Calculated properties

When the transition state of the gas-phase protolysis ScCp2Cl + HCOOH → Sc(HCOO)CpCl + CpH (singlet PES) is calculated with ωB97X-D3(BJ), the Sc···C separation in the bond undergoing cleavage is 2.54 Å, the Mayer bond index of the breaking Sc···C bond is 1.19, the H···O separation in the bond undergoing cleavage is 1.32 Å, the Mayer bond index of the breaking H···O bond is 0.38, the d(Sc–O) of the forming bond is 2.11 Å and the Mayer bond order (MBO) of the Sc–O bond being formed is 0.53.